Computed values

Q: What does r2SCAN give for orthorhombic Mg3Zr2Ga3 (Pmmm, No. 47)?
A: The number of electrons in occupied 4d states per Zr atom is 3.6, the centre of gravity of the occupied Zr 4d states with respect to the Fermi energy is -1.82 eV, the number of electrons in occupied 4s states per Ga atom is 1.3, the centre of gravity of the occupied Ga 4s states with respect to the Fermi energy is -6.55 eV, the number of electrons in occupied 4p states per Ga atom is 2.6 and the centre of gravity of the occupied Ga 4p states with respect to the Fermi energy is -2.72 eV.

Task: estimate the r2SCAN result for monoclinic Ca6Au2N (P2_1/c, No. 14).
Answer: electric field gradient V_zz at N 0.66 ×10²¹ V/m², electric field gradient asymmetry η at the nitrogen nucleus 0.96, N quadrupolar coupling magnitude 0.327 MHz and highest ν_NQR(N) 0.324 MHz